Calculated properties

## α-cristobalite SiO2(101) with 4.9 Cl per nm², butanethiol adsorbed, 1.63 nm² cell, gas at 10 Pa
transition-state theory on rev-vdW-DF2//r2SCAN+rVV10 results
remark: not checked against measurements
base-10 logarithm of the equilibrium fractional coverage of the intact adsorbate at 250 °C, without reactions: -10.0

## NH2/NH-terminated amorphous Si3N4 (4.3 NH2/nm², 4.3 NH/nm²), bis(2,4-dimethylpentadienyl)ruthenium adsorbed on a full inhibitor layer of acetylacetone (enol) (bound by Hacac + NH2* → C5H7O2* + NH3; 3.4 per nm²), 10 Pa gas pressure, 1.16 nm² cell
transition-state theory on rev-vdW-DF2//r2SCAN+rVV10 results
remark: not checked against measurements; one patch of a glass that a learned potential made; the slab has a lower form; with estimated vibrations
base-10 logarithm of the equilibrium fractional coverage of the intact adsorbate at 250 °C, without reactions: -10.0